{"compound": "K3Y2ScS6", "space_group": "C2/m, no. 12", "system": "at 600 K", "method": "r2SCAN+rVV10", "median free path (heat carriers) [nm]": 13, "median speed (heat carriers) [km/s]": 2.9, "median lifetime (heat carriers) [ps]": 4.1}
{"compound": "Nb10Ge7", "space_group": "P-31m, no. 162", "method": "r²SCAN", "electron phonon coupling lambda": 0.53, "three lowest branches share of lambda [%]": 12, "superconducting temperature [K]": 1.8, "superconducting temperature anisotropic [K]": 1.8, "superconducting temperature by McMillan's formula [K]": 2.0, "superconducting temperature by Allen and Dynes formula [K]": 2.0}
{"compound": "Mn4Ta2O9", "space_group": "P-3c1", "method": "r2SCAN+U and HSE06", "static dielectric constant": 16.1}
{"compound": "Eu2(CN2)Cl2", "space_group": "C2/m, no. 12", "system": "at 300 K", "method": "r²SCAN", "lattice thermal conductivity (a) [W/(m K)]": 4.3, "lattice thermal conductivity (b) [W/(m K)]": 3.9, "lattice thermal conductivity (c) [W/(m K)]": 2.9}
{"compound": "Ag2CdSnS4", "space_group": "Pc", "method": "HSE", "electronic permittivity": 5.89, "refractive index": 2.43, "birefringence": 0.044, "reflectance below the gap": 0.173, "electronic polarisability [Å³ per formula unit]": 28.7}
{"compound": "Th2AlH4", "space_group": "I4/mcm, no. 140", "system": "holes", "method": "r2SCAN + spin-orbit coupling", "remark": "The undoped crystal's own electrons and holes change the coefficient by 10 μV/K or more up to 10²¹ per cm³ at 300 K, up to 10²¹ at 600 K and up to 10²¹ at 900 K, and the second set's often at heavier doping and lower temperature too. Those values hang on the overlap, and on giving electrons and holes the same relaxation time. r2SCAN can close a real gap. HSE06 gives these bands no gap", "highest power factor over relaxation time (300 K) [×10¹⁰ W/(m K² s)]": 0.31, "highest power factor over relaxation time (600 K) [×10¹⁰ W/(m K² s)]": 0.66, "highest power factor over relaxation time (900 K) [×10¹⁰ W/(m K² s)]": 0.34}
{"compound": "Gd6MoO12", "space_group": "R-3, no. 148", "method": "r²SCAN", "mean phonon frequency (Gd) [cm-1]": 137, "mean phonon frequency (Mo) [cm-1]": 246, "mean phonon frequency (O) [cm-1]": 400}
{"compound": "double perovskite Sr2YTaO6", "system": "holes", "method": "r2SCAN + spin-orbit coupling", "remark": "The holes are so heavy that they may hop rather than move in bands, which the calculation assumes", "Seebeck coefficient at 300 K (doping 1e+18 per cm³) [μV/K]": 801, "Seebeck coefficient at 300 K (doping 1e+19 per cm³) [μV/K]": 603, "Seebeck coefficient at 300 K (doping 1e+20 per cm³) [μV/K]": 405, "Seebeck coefficient at 300 K (doping 1e+21 per cm³) [μV/K]": 208}
{"compound": "CsPSeS2", "space_group": "Immm, no. 71", "system": "at 300 K", "method": "r2SCAN+rVV10", "median speed (heat carriers along the best direction) [km/s]": 1.7, "median lifetime (heat carriers along the best direction) [ps]": 3.8}
{"compound": "hexagonal Y2O2S", "space_group": "P-3m1", "system": "at 300 K", "method": "r²SCAN", "lattice thermal conductivity within one 100 nm grain (a) [W/(m K)]": 11, "lattice thermal conductivity within one 100 nm grain (b) [W/(m K)]": 11, "lattice thermal conductivity within one 100 nm grain (c) [W/(m K)]": 5.8}
{"compound": "Sc5ZrZn4", "space_group": "P4/mmm, no. 123", "method": "r²SCAN", "electron phonon coupling lambda": 0.51, "three lowest branches share of lambda [%]": 21, "superconducting temperature [K]": 1.1, "superconducting temperature anisotropic [K]": 1.5, "superconducting temperature by McMillan's formula [K]": 1.3, "superconducting temperature by Allen and Dynes formula [K]": 1.4}
{"compound": "TiSi2-type TiGe2", "system": "at 600 K", "method": "r²SCAN", "median free path (heat carriers) [nm]": 17, "median speed (heat carriers) [km/s]": 3.1, "median lifetime (heat carriers) [ps]": 5.4}